First-principles data

| crystal | space group | theory | mass density [g/cm³] | formation energy with respect to competing phases [meV per atom] | cohesion energy [eV atom⁻¹] | electronic density of states at the Fermi level N(E$_{F}$) [per eV per atom] |
|---|---|---|---|---|---|---|
| SrOs$_{2}$As$_{2}$ | I4/mmm | r2SCAN | 10.15 | 191 | 5.17 | 0.45 |